Simulation summary

When the gas-phase reaction Si(NEt2)4 + NH3 → Si(NH2)(NEt2)3 + HNEt2 is calculated with ωB97M-V//PBE0-D3(BJ) (remark: not checked against measurements; the barrier from the reactants' complex may be much higher), the ΔH‡ (298 K), one step, relative to separated reactants is 182.4 kJ/mol, the ΔG^‡ at 298 K, 1 bar for one step, referenced to isolated reactants is 232 kJ/mol, the ΔG^‡ at 500 K, 1 bar for one step, referenced to isolated reactants is 265 kJ/mol and the ΔG^‡ at 700 K, 1 bar for one step, referenced to isolated reactants is 297 kJ/mol.
When interstitial Cl in NiSi (Pnma) is calculated with r²SCAN (remark: a host atom left its site as it relaxed; another form has nearly the same energy), the point-defect relaxation volume from a 192-site supercell calculation is 25.5 Å3, the shortest defect–Ni distance is 2.20 Å and the Q_Bader(Cl), defect atom is -0.92 e.